Simulation summary

gas-phase reaction WBr5 + CH3CH2OH → W(CH3CH2O)Br4 + HBr
functional: PBE0-D3(BJ)//ωB97X-D3(BJ)
remark: the same calculation in ωB97M-V missed its lab check on activation energies; strong spin-orbit coupling is left out
doublet TS enthalpy relative to isolated reactants (T = 298 K): -11.8 kJ/mol

near-interfacial O vacancy in the Al2O3/In0.5Ga0.5As(001) heterostructure (As-terminated substrate), 5.2 Å into the amorphous Al2O3 from interface 1, the upper As-terminated (001) face of In0.5Ga0.5As against Al2O3, at a site bonded to 3 Al
functional: HSE
remark: one site in one model; shallow levels aren't counted; a lower structure may be missing
charge state stable throughout the band gap of In0.5Ga0.5As: 2 e

β-Si3N4(0001) with F and NH coverages of 6.0 and 6.0 nm⁻², recoil ejection of SiF from the surface, kick 50° from the outward normal at a random open azimuth to the group SiF as a whole, which has 3 Si-N bonds to the surface and whose Si lies 1.28 Å below the highest atom, 1.50 nm² cell at 0 K, one trajectory after a recoil of 27.73 eV
functional: r2SCAN molecular dynamics
restoring force on the SiF group at t = 7.63 fs: 4.53 eV/Å
restoring force on the SiF group at t = 16.32 fs: 3.76 eV/Å
restoring force on the SiF group at t = 26.3 fs: 3.80 eV/Å
restoring force on the SiF group at t = 38.73 fs: 3.49 eV/Å
restoring force on the SiF group at t = 53.32 fs: 1.39 eV/Å
restoring force on the SiF group at t = 70.2 fs: 0.95 eV/Å

bare rutile SnO2(110), ordered monolayer of the carboxylic acid C12H25NO2 (R-COOH → RCOO* + H*, R = 11-aminoundecyl, H* on a surface anion), 2.33 molecules per nm², 1 per cell
functional: optB88-vdW on rev-vdW-DF2 geometries
remark: this kind of calculation missed its lab check; sensitive to the slab's thickness; such changes were mostly too negative
ΔΦ (vacuum level shift, no band bending): -2.47 eV

rock salt AlN with Be on 12.5% of the cation sites and Ti on 12.5% of the cation sites, stress-free, one quasi-random Al36Be6Ti6N48 cell
functional: DFT-LDA
remark: not checked against measurements
cell length a: 4.023 Å

ZrCl4 adsorbed on low-cristobalite SiO2(101) with a surface NH2 density of 4.9 nm⁻², coverage 0.61 per nm², intact
functional: r2SCAN+rVV10
remark: not checked against measurements; the surface is metastable, as it has a lower form
adsorption energy (negative if bound): -1.70 eV

GaP, Zr substituting for Ga, net spin 1 μB at charge 0 and 2 μB at charge -1
functional: HSE
remark: such energies were too low in their lab check
Eem for electron capture at q = 0 (vertical, if radiative): 0.21 eV
vertical absorption energy for exciting an electron from the defect at charge -1 to the conduction band: 0.36 eV
vertical photoluminescence energy for hole capture at charge -1: 1.90 eV
Franck-Condon photoionization energy for hole release from charge 0: 2.05 eV

amorphous In-Zn-O with In:Zn = 1:3, H atom (of a hydroxyl; nearest O at 0.968 and 2.61 Å; its O has Zn at 1.99 Å (which has 4 O), In at 2.35 Å (6 O), Zn at 2.42 Å (5 O)) at interstitial H (charge -1; as a hydroxyl; nearest metals Zn at 2.4 Å, Zn at 2.7 Å, Zn at 2.7 Å, In at 2.8 Å and In at 2.9 Å)
functional: HSE06 on r2SCAN geometries
remark: such values missed their lab check, which had only other elements; a learned potential made the glass; it may ionize in a larger cell; metals trap two of the electrons, and in HSE06 such forms are almost never as stable as charge +1; includes a lasting rearrangement of the glass
electric quadrupole coupling constant C_Q of the ²H nucleus: 0.303 MHz
quadrupolar asymmetry: 0.03

amorphous In-Ga-O with In:Ga = 1:5, O atom (bonded to 2 In and 1 Ga; 2.46 Å from the defect) at interstitial H (charge -1; as a hydroxyl; nearest metals Ga at 2.4 Å, In at 2.6 Å, Ga at 2.7 Å, Ga at 2.9 Å and Ga at 2.9 Å)
functional: r²SCAN
remark: not checked against measurements; a learned potential made the glass; metals trap two of the electrons, and in HSE06 such forms are almost never as stable as charge +1; without the cell's charged background, about 0.2 eV higher per unit of positive charge; with the core hole its sign may differ
initial-state O 1s core-level shift (CLS) from the mean O binding energy in the defect-free film: -0.56 eV
initial-state contribution to the O 1s binding energy shift, referenced to the same atom with no defect present: -0.11 eV

In2O3 (Ia-3) with Cl on 1.04% of the O sites (4.8×10²⁰ cm⁻³), periodic array of neutral dopants, at the undoped r2SCAN lattice, no spin-orbit coupling
functional: LAK on r2SCAN geometries
remark: not checked against measurements
Fermi level relative to the conduction band minimum: 0.810 eV

gaseous MnCl3, name: manganese trichloride
functional: G0W0@ωB97X-D3(BJ)//ωB97X-D3(BJ)
remark: not checked against measurements
BE of occupied level 1 (levels counted from the highest, degeneracies grouped): 11.3 eV
BE of occupied level 2 (levels counted from the highest, degeneracies grouped): 11.6 eV
BE of occupied level 3 (levels counted from the highest, degeneracies grouped): 11.6 eV
BE of occupied level 4 (levels counted from the highest, degeneracies grouped): 11.6 eV
BE of occupied level 5 (levels counted from the highest, degeneracies grouped): 11.8 eV
BE of occupied level 6 (levels counted from the highest, degeneracies grouped): 12.3 eV

HfZrO4 [Pc], Si-Si pair (Si_Hf–Si_Hf), polar orthorhombic phase, Hf and Zr in alternate (001) planes, charge +1, spin 1/2, about C1 symmetry, nucleus: O with 1 Si at 1.81 Å and 2 Zr at 2.33 to 2.66 Å, with the most spin
functional: DD-PBE0 on HSE06 geometries
remark: a lower, rearranged state exists
¹⁷O A_iso: -45.3 MHz
uniaxial hyperfine constant b of the oxygen-17 nucleus (A∥ = a + 2b): -111 MHz
¹⁷O quadrupolar coupling constant CQ: -9.94 MHz
spin-up minus spin-down electron count in the atom's Voronoi cell: 0.696 electrons